DFT results

| compound | space group | theory | result |
|---|---|---|---|
| Am4S7 | No. 111 | r2SCAN meta-GGA | electrons per atom (filled shells, Am 6d) 2.0; electrons per atom (filled shells, Am 5f) 6.4; band centre from the Fermi level (filled shells, Am 5f) -0.80 eV; electrons per atom (filled shells, S 3p) 4.3; band centre from the Fermi level (filled shells, S 3p) -2.93 eV |
| Ag2NpO4 | No. 12 | r²SCAN+U | electrons per atom (filled shells, Ag 4d) 9.7; band centre from the valence band top (filled shells, Ag 4d) -2.46 eV; electrons per atom (filled shells, Np 6d) 1.7; band centre from the valence band top (filled shells, Np 6d) -4.18 eV; electrons per atom (filled shells, Np 5f) 3.6; band centre from the valence band top (filled shells, Np 5f) -2.00 eV |
| LiCrSnCl6 | No. 163 | r²SCAN+U | electrons per atom (filled shells, Cr 3d) 4.4; band centre from the valence band top (filled shells, Cr 3d) -2.94 eV; electrons per atom (filled shells, Sn 5s) 1.9; band centre from the valence band top (filled shells, Sn 5s) -4.74 eV; electrons per atom (filled shells, Sn 5p) 1.2; electrons per atom (filled shells, Cl 3p) 5.5 |
| Zr3Pt3Zn2Al | Amm2 | r2SCAN meta-GGA | electrons per atom (filled shells, Al 3p) 2.4; band centre from the Fermi level (filled shells, Al 3p) -3.35 eV |